Simulation summary

| crystal | case | theory | remark | base-10 logarithm of the reaction probability per incident gas molecule at 300 °C, if not blocked by the layer |
|---|---|---|---|---|
| the reaction Ru(PhEt)(chd)* → Ru(cyclo[C(CH2CH2)CHCHCHCHCH])(chd)* + H* on Ru(10-15) precovered with 1.2 PhEt per nm² | 1.69 nm² cell, PhEt: ethylbenzene, chd: 1,3-cyclohexadiene | harmonic transition-state theory on optB88-vdW//rev-vdW-DF2 | the same calculation in rev-vdW-DF2 missed its lab check on clean surfaces' barriers; may be too fast, as any rise to the separated fragments isn't counted | 0.0 |
| the reaction CH3CH2I* → CH2CH2I* + H* on Rh(111) precovered with 1.3 hfac per nm² | 1.57 nm² cell, hfac: hexafluoroacetylacetonate | harmonic transition-state theory on optB88-vdW//rev-vdW-DF2 | the same calculation in rev-vdW-DF2 missed its lab check on clean surfaces' barriers; any barrier to entering the layer is left out; further bonds break past the saddle | 0.0 |
| the reaction HCHO* → CH2* + O* on Mo(110) precovered with 1.7 PhEt per nm² | 1.75 nm² cell, PhEt: ethylbenzene | harmonic transition-state theory on r2SCAN+rVV10//rev-vdW-DF2 | the same calculation in rev-vdW-DF2 missed its lab check on clean surfaces' barriers; the search may have missed a lower arrangement of the layer; any barrier to entering the layer is left out | 0.0 |